[r2SCAN ΔSCF on r2SCAN+rVV10 geometries] bare Cu(100), surface Cu atom (bonded to 8 Cu, and to O of the adsorbate; 0.1 Å above the adsorbate-free surface's top heavy atom; one of 2 alike) beside intact adsorbed iPrOH, coverage 0.99 per nm²: E_B(Cu 2p3/2) (E_F = 0, calibrated to one experimental line) = 932.41 eV, Cu 2p3/2 CLS relative to the substrate component = -0.40 eV, initial-state term of ΔE_B(Cu 2p3/2) relative to the substrate line = -0.66 eV, final-state contribution to the Cu 2p3/2 core-level shift relative to the substrate peak = 0.26 eV
[PBEsol ΔSCF on r2SCAN+rVV10 geometries] H–Si(100)(2×1) with one Si–H bond per dimer atom, Cu atom (in C5H12CuNO; bonded to O and N, and to 2 Si of the surface) of the adsorbed product of the step Si-H* + Cu(dmap)2 → Si-Cu(dmap)* + Hdmap (dmap = 1-dimethylamino-2-propoxo), adsorption density 0.85 nm⁻² (remark: its lab check passed, but had no case like this; its calibration, in a metal, may not carry over; the product may have lower forms; less sure for a transition metal in a compound): BE(Cu 2p3/2) relative to E_vac of the surface prior to adsorption (single-line experimental calibration) = 937.53 eV
[PBEsol ΔSCF on r2SCAN+rVV10 geometries] OH-terminated α-cristobalite SiO2(101) bearing 4.9 single Si–OH groups per square nanometer, Cu atom (in CuH3N2; bonded to N, and to O of the surface) of the adsorbed product of the step O-Cu(hfac)* + N2H4 → O-Cu(NHNH2)* + Hhfac (earlier: Cu(hfac)2 binds at O-H and loses hfac as Hhfac), adsorption density 0.61 nm⁻² (remark: its lab check passed, but had no case like this; its calibration, in a metal, may not carry over; the product may have lower forms; less sure for a transition metal in a compound): BE(Cu 2p3/2) relative to E_vac of the surface prior to adsorption (single-line experimental calibration) = 939.16 eV